formula  space group  system  functional  volume [Å3/atom]
mercury zinc gallium sulfide HgZnGa<sub>4</sub>S<sub>8</sub>  C2, #5  -  PET-OMAD-S (machine-learned potential)  21.0
GePbCSn  R3m  -  LDA  22.3
AsTaS<sub>4</sub>  Cmmm, #65  -  MACE-MPA-0 (machine-learned potential)  21.5
calcium indium selenide CaIn<sub>2</sub>Se<sub>4</sub>  I-4, #82  -  PBE  30.3
Ti<sub>2</sub>ZrGeO<sub>8</sub>  P2, #3  +1.5% uniaxial strain along [010]  PBE  12.3
ordered Ti<sub>0.5</sub>Hf<sub>0.5</sub>O<sub>2</sub>  Cmmm, #65  -  LDA  11.1
Sr<sub>3</sub>GeS  P3m1, #156  +1% biaxial strain in the (0001) plane  SevenNet-l3i5 (machine-learned potential)  34.7
InGaN2  P3m1  -  PBEsol  13.4